Simulation summary

La₆In₂Sb, (10-10)-oriented slab, ~8 Å thick, indexed on the ordered crystal's axes, outermost In replaced by Ga by AM05 -> electron work function 2.14 eV